Calculated properties

DD-PBE0 on HSE06 geometries gives Nb on Hf's site next to Si on Hf's site in monoclinic HfO2 (P21/c) (charge 0, spin 1/2, about C1 symmetry, nucleus: Hf with 7 O at 2.09 to 2.25 Å, 3.44 Å from the atom with the most spin) (remark: hardly checked against measurements for such a metal; the isotropic part lacks core polarization) a ¹⁷⁷Hf isotropic hyperfine parameter a_iso of 6.08 MHz and an axial part (A∥ − A_iso)/2 of the ¹⁷⁷Hf hyperfine tensor of -0.31 MHz.

r2SCAN-D4//ωB97X-D3(BJ) predicts that the gas-phase protolysis Rh(EtCp)(CO)2 + CH3OH → Rh(CH3O)(CO)2 + EtCpH (EtCpH: 1-ethylcyclopentadiene) (remark: the same calculation in ωB97M-V missed its lab check on transition metals' reaction enthalpies) has a ΔH_rxn at 298 K of 164.1 kJ mol⁻¹.

RPBE on r2SCAN+rVV10 geometries predicts that a short-circuited TiN(111)/Al0.67Sc0.33N(0001)/TiN(111) capacitor with a wurtzite film and Ti-terminated electrodes (8 cation planes thick, ordered alloy with zigzag chains of the rarer cation, rock-salt TiN strained to fit the film, abrupt single-domain model, with 1/3 N removed and 1/3 O added for each outermost cation at its top interface, polarized toward the top interface) (remark: not checked against measurements; the electrode is strained by up to 5.6%) has an out-of-plane electric field in the film (negative when opposite to the polarization) of 1.0 MV/cm.

rev-vdW-DF2 predicts that the Cl adatom at the S surface of suspended single-layer Janus 2H-MoSSe (remark: not checked against measurements) has a formation energy of the neutral defect relative to gas-phase Cl2 of 0.39 eV.

r2SCAN+rVV10 predicts that a bilayer of HfSSe (Se-Hf-S from the bottom) on GaSe sliding from AbbA BcA to AbbA CaB stacking (sites lettered from the bottom, anions in capitals, strained to a common lattice) (remark: not checked against measurements) has an interlayer binding energy (in AbbA BcA stacking) of 16.16 meV/Å², a sliding barrier out of AbbA BcA stacking of 18.79 meV per unit cell, a sliding barrier per area (out of AbbA BcA stacking) of 1.568 meV/Å² and a sliding barrier out of AbbA CaB stacking of 8.09 meV per unit cell.

harmonic transition-state theory on rev-vdW-DF2 predicts that the elementary step CH3CH(CH3)OH* → CH3CH(CH2)OH* + H* on O-covered Ru(0001) with 9.8 preadsorbed O atoms per nm² (1.02 nm² cell) (remark: this method missed its lab check on clean surfaces' barriers; the barrier may be too high, as the path starts above the reactants' lowest state; may be too fast, as any rise to the separated fragments isn't counted) has a log10 k_f(200 °C) in s⁻¹ of 2.4, a log10 k_f(300 °C) in s⁻¹ of 4.0 and a log10 k_f(400 °C) in s⁻¹ of 5.1.

G0W0@ωB97X-D3(BJ)//ωB97X-D3(BJ) gives gaseous C2HF5 (name: pentafluoroethane) a vertical ionization energy from occupied level 7 (counted from the HOMO, degenerate levels as one) of 19.8 eV and a vertical ionization energy from occupied level 8 (counted from the HOMO, degenerate levels as one) of 19.9 eV.

r2SCAN+rVV10 predicts that the bismuth selenide(0001) surface (#166) (tetradymite structure, 19.6 Å slab, relaxed in the 1×1 cell, cut between atomic planes 2.80 Å apart, with Se outermost on both sides, for the Bi atom 1.55 Å below the outermost atom) has a z − z_bulk (z along the outward surface normal) of 0.01 Å, an in-plane shift Δr_∥ from the bulk lattice site of 0.00 Å, a Bader charge of 1.11 e and a nearest Bi–Se separation of 2.851 Å.

DD-PBE0 on HSE06 geometries gives a pair made of a boron antisite on the nitrogen site and substitutional oxygen on the nitrogen site in hexagonal boron nitride (at the measured lattice, charge 0, spin 1/2, about C1 symmetry, nucleus: B with 2 N at 1.44 to 1.46 Å and 1 B at 1.57 Å, 1.57 Å from the atom with the most spin) an isotropic ¹¹B hyperfine coupling constant of -14.9 MHz, a dipolar hyperfine coupling T of ¹¹B (A∥ = a_iso + 2T) of 4.44 MHz, a ¹¹B quadrupolar coupling constant C_Q of 4.50 MHz and a spin density integrated over the atom's Voronoi cell of 0.080 electrons.

TASK gives substitutional nitrogen (N_O) near the interface in an amorphous HfO2-on-In3GaZn2O8 stack, both layers amorphous (6.4 Å into the amorphous In3GaZn2O8 from interface 1, at a site bonded to 1 Ga + 2 In + 1 Zn) (remark: one site in one model; includes a wider rearrangement of the stack; not converged with the cell's size; its depth differs with its charge; the same calculation in HSE06 missed its lab check) a disproportionation energy U_eff for 2 D^q → D^(q+1) + D^(q−1), q = +4 of -0.22 eV and a disproportionation energy U_eff for 2 D^q → D^(q+1) + D^(q−1), q = +3 of 0.51 eV.

HSE06+rVV10 on r2SCAN+rVV10 geometries gives one Cs atom on substrate-free monolayer 1H-WSe2 with a W-centred vacancy including three of its first-shell Se atoms (cut from the top face) (remark: the same calculation in r2SCAN+rVV10 missed its lab check; the saddle is unconfirmed) an E_TS − E_free atom for penetration through the sheet of 1.04 eV and an energy at the through-sheet saddle point with respect to an adatom on the defect-free sheet of 2.45 eV.

PBEsol gives a Bi adatom on Al(111) (remark: the same calculation in r2SCAN+rVV10 missed its lab check on barriers) a hopping barrier along the easiest diffusion direction of 0.163 eV.